First-principles data

* RbNaClI in P4mm, (110) surface, 6.5 Å film: PBEsol EA 1.87 eV
* NaGe3P3 in Pmc2_1, neutral Ge monovacancy (V_Ge) (next to 1 Ge and 2 P), 28-atom cell: PBE (remark: doubtful: the cell, or its vacuum, may be too small for this result) average outward breathing displacement of the defect's nearest neighbours 0.344 Å, largest displacement magnitude among host-lattice atoms 0.747 Å
* Ga3AlN3P in Cm: PBEsol Voigt–Reuss–Hill shear modulus 80.70 GPa, Young's modulus E in the Hill approximation 204.8 GPa, ν_VRH 0.269, hardness (Vickers, empirical estimate) 12.19 GPa, longitudinal sound speed in the polycrystalline material 7.218 km/s, polycrystalline transverse sound velocity 4.057 km/s
* LiAu2 in P-3m1, neutral Li vacancy, under +1.2% of biaxial strain in the (0001) plane ({111} on the underlying cubic axes), 27-atom cell: PBEsol average outward breathing displacement of the defect's nearest neighbours -0.043 Å, largest displacement magnitude among host-lattice atoms 0.099 Å
* Ge2BiSbTe5 in Cm, (010) facet, 6.2 Å film: r2SCAN E_vac − E_VBM 4.70 eV
* InGa2AlSb4 in Pmm2, neutral Sb vacancy (next to 2 Al and 2 Ga), 32-atom cell: LDA theoretical E_gap (HOMO-LUMO) 0.000 eV
* Ag9Ga2Sn in P-3m1: optB86b-vdW (remark: doubtful: it includes the strain energy of another functional's geometry) E_f -0.01 eV/atom
* MgLiSn in F-43m, (110) facet, 4.5 Å film: PBEsol average nearest-neighbor distance 2.836 Å, separation of the film's two opposite outermost atomic planes 3.457 Å, minimum interatomic distance 2.833 Å
* ScZnInO4 in R3m, neutral In on the Sc site (In_Sc), under +3% of biaxial strain in the (0001) plane, 28-atom cell, from the pure elements: r2SCAN (remark: doubtful: it includes the strain energy of another functional's geometry) energy of formation 4.91 eV
* diamond-cubic Ge in Fd-3m, (001) surface, 8.5 Å film, hydrogen-capped: LDA surface formation energy with respect to the bulk and H2 molecules 0.266 J m⁻²
* Zn4SeS3 in P-43m, neutral Se monovacancy (V_Se), 32-atom cell, from the pure elements: PBEsol energy of formation 3.51 eV
* NiFe in C2/m, (001) surface, 4.3 Å film: PBEsol surface energy 2.75 J m⁻²
* Hf2ZrSe6 in C2/m, isolated sheet, 1 layer: LDA EA 5.36 eV
* Mg2GaAl3O8 in Cm, neutral O monovacancy (V_O) (site 1 of 8), 28-atom cell, from the pure elements: TPSS (remark: doubtful: it includes the strain energy of another functional's geometry) energy of formation 6.35 eV
* Cs4IrCuC4 in P-3m1: MACE-MPA-0 (machine-learned potential) average volume per atom 29.6 Å³ per atom
* SnTe2 in I4_1/amd: LDA electronic density of states near the Fermi level (within about 0.4 eV) 0.595 states/eV per atom
* Sc2InAlN4 in P2/m, Ti dopant on a Sc site (Ti_Sc) (site 1 of 2), under -0.5% of biaxial strain in the (001) plane (on the ordered crystal's own axes), 1 in 8: PBE (remark: doubtful: it includes the strain energy of another functional's geometry) substitutional energy 0.84 eV
* diamond cubic Si in Fd-3m, (001) surface, 5.4 Å film, hydrogen-capped: HSE06@PBE EA 3.08 eV
* gamma-TiCu, neutral Ti monovacancy (V_Ti), 32-atom cell, Ti-rich: MACE-MPA-0 (machine-learned potential) energy of formation 2.51 eV
* Li2TaNbO6 in C2: HSE06 (remark: doubtful: it includes the strain energy of another functional's geometry) alloy formation enthalpy from the C2/m parent compounds LiNbO3 and LiTaO3 0.605 meV per atom
* Al12Ag3Au in Im-3m: MACE-MPA-0 (machine-learned potential) average volume per atom 16.6 Å³ per atom
* Zr3Ta2C5 in R-3m, (100) facet, 8.4 Å film: PET-OMAD-S (machine-learned potential) surface energy 4.33 J m⁻²
* NiCu6 in C2/m: LDA electronic density of states near the Fermi level (within about 0.2 eV) 0.426 states/eV per atom
* WAsI in Pm, Nb dopant on a W site (Nb_W) (next to 1 As, 5 I and 2 W), 25% Nb: r2SCAN+D3(BJ) unit cell dimension a 6.278 Å, unit-cell edge length b 3.476 Å, c-axis length 13.34 Å, doped-site bond distance d_avg, averaged over the 8 nearest neighbours 2.838 Å, relative variation of the volume per atom 2.933 %